Calculated properties

tantalum (Ta) (No. 229), bromine atoms randomly occupying tantalum lattice sites, 3.0 defects per 100 lattice sites by DFT-PBEsol => typical Br–Br nearest-neighbor distance 4.95 Å, typical nearest-neighbor distance from Br to Ta 2.67 Å, typical Ta–Ta nearest-neighbor distance 2.80 Å
iridium (Ir) (No. 225), bromine atoms randomly occupying iridium lattice sites, 2.9 defects per 100 lattice sites by DFT-PBEsol => typical Br–Br nearest-neighbor distance 4.53 Å, typical nearest-neighbor distance from Br to Ir 2.57 Å, typical Ir–Ir nearest-neighbor distance 2.68 Å
W (Im-3m), randomly placed Br atoms on W sites, 3.0 per 100 lattice sites by DFT-PBEsol => typical Br–Br nearest-neighbor distance 5.28 Å, typical nearest-neighbor distance from Br to W 2.66 Å, typical W–W nearest-neighbor distance 2.70 Å